Computed values

Task: estimate the DFT-r2SCAN result for TbPd2P2 in P-3m1.
Answer: mass density 8.05 g cm⁻³, energy above the convex hull of competing phases 42 meV per atom and density of states at the Fermi level 0.50 per eV per atom

Task: estimate the a calculation of effective masses (r2SCAN on HSE06's structure, without spin-orbit coupling) result for YSnSbO₆ in P312.
Answer: smallest principal effective mass of holes 3.31 m0, hole effective mass in the heaviest direction 9.17 m0, separation ΔE between the top valence band and the next lower band at the hole band edge 0.34 eV, minimum interband spacing to the next-higher band over near-edge electron states 2.97 eV, minimum energy spacing between the highest and second-highest valence bands near the band edge 0.00 eV and abs(E_c↑ − E_c↓) 0.00 eV

Task: estimate the anisotropic Eliashberg theory in r2SCAN result for Ti₃B₄ (titanium boride) in Immm.
Answer: Tc within anisotropic Migdal-Eliashberg theory at the r2SCAN level 0.0 K

Q: What does r2SCAN+rVV10 give for KBeBO₃ in P2₁?
A: The mass density is 2.63 g cm⁻³, the energy above the convex hull of competing phases is 33 meV per atom and the atomisation energy per atom is 5.92 eV per atom.